DFT results

According to MS2, a (0001) film of Ge3 N4 (about 8 Å thick, with P for the outermost N) has a calculated minimum vertical band gap of 1.295 eV.

According to PBEsol, a (10-10) film of Al1 Co3 Sc2 (about 9 Å thick (on the ordered crystal's own axes), with Ir for the outermost Co) has a total magnetic moment per atom of 0.10 μB/atom.

At the HSE06 level, Te substituting for Ti in tetragonal PbTiO3 (P4mm) (1 in 8) shows a calculated widest gap in the density of states around E_F of 3.251 eV and a calculated HOMO-LUMO energy gap ΔE_HL of 3.251 eV.

At the PBEsol level, neutral v_Sc (site 1 of 2) in trigonal Al1 N3 Sc1 Y1 (No. 156) (48-atom cell) (remark: doubtful: the moment doesn't fit the electron count, so bands are partly filled on this k-mesh) shows a calculated HOMO-LUMO energy gap ΔE_HL of 0.000 eV.